First-principles data

[r²SCAN+rVV10] bare (111)-oriented iridium surface, N atom (in C2H6N; bonded to 2 C, and to Ir of the surface) of the adsorbed product of the step Ti(NMe2)3* → Ti(NMe2)2* + NMe2* (earlier: Ti(NMe2)4 dissociates at its bond to NMe2), adsorbed at a surface density of 0.98 × 10¹⁴ per cm² (remark: the product may have lower forms): length of the N–C bond = 1.44 Å, N(adsorbate)-Ir(surface) bond distance = 1.98 Å, z coordinate relative to the highest non-hydrogen atom of the slab without adsorbate = 2.2 Å
[r²SCAN+rVV10] Ge(100)-(2×1), with one H on each dimer atom, N atom (in C9H17N2Zr; bonded to 2 C and Zr; one of 2 alike) of the adsorbed product of the step Ge-H* + ZrCp(NMe2)3 → Ge-Zr(C5H5)(NMe2)2* + HNMe2, coverage 0.78 per nm² (remark: the product may have lower forms): length of the N–C bond = 1.45 Å, length of the N–Zr bond = 2.04 Å, z coordinate relative to the highest non-hydrogen atom of the slab without adsorbate = 3.4 Å
[r²SCAN+rVV10] bare (111)-oriented copper surface, N atom (bonded to C and Mo, and to Cu of the surface) of intact adsorbed Mo(NtBu)2(NMe2)2, adsorbed at a surface density of 0.67 × 10¹⁴ per cm²: length of the N–C bond = 1.47 Å, length of the N–Mo bond = 1.80 Å, N(adsorbate)-Cu(surface) bond distance = 2.22 Å, z coordinate relative to the highest non-hydrogen atom of the slab without adsorbate = 2.6 Å